First-principles data

melt-quenched amorphous InGaZnO₄ (quench rate 270 K/ps), O atom (neighbours Ga at 1.89 Å (which has 4 O), In at 2.22 Å (5 O), In at 2.22 Å (6 O), In at 2.27 Å (5 O); 2.71 Å from the defect) at an O vacancy (charge +1; the missing O was bonded to 2 In and 2 Zn; nearest metals Zn at 1.8 Å, In at 2.0 Å, Zn at 2.1 Å, In at 2.4 Å and Ga at 3.4 Å); LAK on r²SCAN geometries (remark: not checked against measurements; a learned potential made the glass; it may ionize in a larger cell; this form is never the stable one in HSE06); isotropic ¹⁷O hyperfine coupling: -61.4 MHz; principal ¹⁷O hyperfine value (smallest in size): -54.3 MHz; principal ¹⁷O hyperfine value (middle in size): -54.5 MHz; principal ¹⁷O hyperfine value (largest in size): -75.3 MHz